Calculated properties

Formula  Space group  Method  ΔE(VB1–VB2) [eV]
orthorhombic Ag8SiS6  Pna21  r2SCAN  0.00